When CaLaAl (P63/mmc) is calculated with r2SCAN, the net magnetization is 0.00 μB per atom. We ran HSE06+D3 on Al4GeSiTe2 (I-42m) and found that its calculated direct band gap is 1.72 eV, its calculated energy gap including spin-orbit interaction is 0.77 eV, its D_calc is 3.77 g/cm^3 and its energy relative to the most stable decomposition products is 55 meV per atom. We ran HSE06+TS (on r2SCAN+rVV10's structures) on ScAl2Se4 (P-3m1) (scheme: MBD-FI, parts: layers) and found that its exfoliation energy from HSE06 with the Tkatchenko–Scheffler correction is 21.8 meV/Å². When the (001) face of ScGe2VSe6 (F222) is calculated with r2SCAN+rVV10, the work function Φ is 5.22 eV. We ran r2SCAN on the (111) face of ScPt5Si (P4/mmm) and found that its surface energy γ is 2.07 J/m^2. When the (331) face of half-Heusler LiInSn is calculated with r2SCAN, the surface energy γ is 0.56 J/m^2. When the (110) face of Zn2Ge3O8 (Pmn21) is calculated with r2SCAN, the surface energy γ is 1.15 J/m^2. We ran r2SCAN+rVV10 on LiAs5O12 (Pm) and found that its compression modulus is 83 GPa. When B2 RuSi is calculated with r2SCAN, the shear elastic modulus is 119 GPa and the Young's modulus of elasticity is 313 GPa. We ran r2SCAN+rVV10 on KSc2AsS2 (P63/mmc) and found that its compression modulus is 64 GPa. We ran r2SCAN on Al2Cr3N6 (P6322) and found that its maximum on-site magnetic moment is 0.47 Bohr magnetons, its saturation magnetization is 0.00 T and its energy change from FM to the most stable non-FM ordering is -3 meV per magnetic atom. When Sr4Ni3O10 (P21/c) is calculated with r2SCAN, the formation energy is -2.05 eV/atom. When HfNTe (P4/nmm) is calculated with r2SCAN, the formation energy is -1.21 eV/atom. When the (111) surface of Rb17CuC18O18N18 (C2) is calculated with r2SCAN, the surface energy γ is 0.23 J/m^2. When the (001) face of Sc7Pd40BeSn8 (I4/mmm) is calculated with r2SCAN, the work function Φ is 4.66 eV. We ran r2SCAN on a dilute O solute in Mg6Hf13N19 (R-3) and found that its N-site substitutional solution enthalpy of O is -6.07 eV, its solution energy of O on the N site at saturation is -0.13 eV and its volume change per O atom substituting for N is -3.0 Å³. We ran r2SCAN on CaAg5Al7 (Imm2) and found that its D_calc is 5.55 g/cm^3, its energy relative to the most stable decomposition products is 13 meV per atom, its E_coh is 3.35 eV/atom and its N(EF) is 0.24 per eV per atom. We ran r2SCAN on Nb2GaGe2Si (Pmma) and found that its compression modulus is 147 GPa. We ran r2SCAN+rVV10 on In2Se2S (R3m) and found that its D_calc is 5.30 g/cm^3, its energy relative to the most stable decomposition products is 1 meV per atom and its E_coh is 3.46 eV/atom. We ran r2SCAN on Ru2HfGa (Fm-3m) and found that its net magnetization is 0.00 μB per atom. We ran r2SCAN on the (311) face of TaNb2Re3 (Cmmm) and found that its work function Φ is 4.69 eV. We ran r2SCAN+rVV10 on the (110) face of Mg(BF4)F (C2/c) and found that its surface energy γ is 0.39 J/m^2. We ran r2SCAN on the (001) face of Ge2SiP4 (I-42m) and found that its surface energy γ is 0.74 J/m^2. When PdAl2 (Im-3m) is calculated with r2SCAN, the V/N is 16.2 Å³/atom.